Calculated properties

With SevenNet-l3i5 (machine-learned potential), we obtain for BiNiO3 (Imma) (remark: doubtful: it relaxed to a cell whose proportions differ from the given one's by over 8%) a shear modulus (Hill average) of 22.82 GPa, a Young's modulus (Hill average) of 61.31 GPa, an energy relative to the R-3c structure of -11.87 meV/atom, a Poisson's ratio (Hill average) of 0.344, a longitudinal speed of sound in a polycrystal of 3.335 km/s and a transverse speed of sound in a polycrystal of 1.628 km/s. With PET-OMat-S (machine-learned potential), we obtain for triclinic Pb₃HgTe₄ (P1, no. 1) (P1 ordered phase, 46% dissimilar pairs) a shear modulus (Hill average) of 12.89 GPa, a Young's modulus (Hill average) of 32.35 GPa, a highest zone-centre vibration of the computed cell of 154.8 cm⁻¹, an energy relative to the C2/m order of -2.095 meV/atom, a Poisson's ratio (Hill average) of 0.255 and a longitudinal speed of sound in a polycrystal of 2.245 km/s. Calculations on orthorhombic MnSnPb (Ima2, no. 46) with PET-OMat-S (machine-learned potential) yield a shear modulus (Hill average) of 37.10 GPa, a Young's modulus (Hill average) of 93.49 GPa, a Poisson's ratio (Hill average) of 0.260, a longitudinal speed of sound in a polycrystal of 3.417 km/s, a transverse speed of sound in a polycrystal of 1.946 km/s and an elastic Debye temperature of 231.5 K. Calculations on tetragonal Pd₅Au (P4/mmm, no. 123) with EAM (force field) yield a shear modulus (Hill average) of 43.93 GPa, a Young's modulus (Hill average) of 122.2 GPa, an elastic constant C11 of 258.8 GPa, an elastic constant C12 of 131.5 GPa, an elastic constant C13 of 170.6 GPa and an elastic constant C33 of 220.1 GPa. With SevenNet-l3i5 (machine-learned potential), we obtain for BaSrHgGe (P-43m) a shear modulus (Hill average) of 11.51 GPa, a Young's modulus (Hill average) of 30.18 GPa, a highest zone-centre vibration of the computed cell of 109.2 cm⁻¹, an energy relative to the F-43m order of 21.20 meV/atom, a Poisson's ratio (Hill average) of 0.311 and a longitudinal speed of sound in a polycrystal of 2.598 km/s. Calculations on tetragonal ordered Si₀.₃Ge₀.₇ (I-4m2, no. 119) with PET-OMat-S (machine-learned potential) yield a shear modulus (Hill average) of 47.50 GPa, a Young's modulus (Hill average) of 114.6 GPa, an elastic constant C11 of 136.6 GPa, an elastic constant C12 of 18.25 GPa, an elastic constant C13 of 41.43 GPa and an elastic constant C33 of 109.3 GPa. With DFT-PBEsol, we obtain for tetragonal Hg₂CdSTe₂ (I-4m2, no. 119) a shear modulus (Hill average) of 13.27 GPa, a Young's modulus (Hill average) of 36.34 GPa, an elastic constant C11 of 71.13 GPa, an elastic constant C12 of 28.42 GPa, an elastic constant C13 of 40.44 GPa and an elastic constant C33 of 55.29 GPa. Calculations on rhombohedral ordered In₀.₂₅Sc₀.₇₅N (R3m, no. 160) with DFT-r2SCAN yield a shear modulus (Hill average) of 48.73 GPa, a Young's modulus (Hill average) of 131.6 GPa, an elastic constant C11 of 234.1 GPa, an elastic constant C12 of 114.7 GPa and an elastic constant C13 of 94.81 GPa. In the lab, Nb0.3Mo0.7 (alloy, bcc, Im-3m) shows a Debye temperature of 442 K (calorimetric). With PET-MAD-S 1.6 (machine-learned potential), we obtain for monoclinic Nb₃Mo₇ (C2/m, no. 12) a shear modulus (Hill average) of 73.90 GPa, a Young's modulus (Hill average) of 191.9 GPa, a Poisson's ratio (Hill average) of 0.298, a longitudinal speed of sound in a polycrystal of 5.160 km/s, a transverse speed of sound in a polycrystal of 2.766 km/s and an elastic Debye temperature of 362.4 K. Calculations on Cu3PS4 (I-42m) with PET-OMat-S (machine-learned potential) yield a shear modulus (Hill average) of 36.44 GPa, a Young's modulus (Hill average) of 95.23 GPa, an elastic constant C11 of 114.1 GPa, an elastic constant C12 of 63.58 GPa, an elastic constant C13 of 68.20 GPa and an elastic constant C33 of 110.7 GPa. With PET-OMat-S (machine-learned potential), we obtain for Al3In2N2Sb3 (Cm) a shear modulus (Hill average) of 31.49 GPa, a Young's modulus (Hill average) of 81.07 GPa, a Poisson's ratio (Hill average) of 0.287, a longitudinal speed of sound in a polycrystal of 4.561 km/s, a transverse speed of sound in a polycrystal of 2.492 km/s and an elastic Debye temperature of 290.7 K. Calculations on orthorhombic ordered BeHg₀.₅Zn₀.₅Se₀.₅Te₁.₅ (Pmm2, no. 25) with DFT-PBEsol yield a shear modulus (Hill average) of 27.07 GPa, a Young's modulus (Hill average) of 69.86 GPa, a Poisson's ratio (Hill average) of 0.290, a longitudinal speed of sound in a polycrystal of 3.846 km/s and a transverse speed of sound in a polycrystal of 2.090 km/s.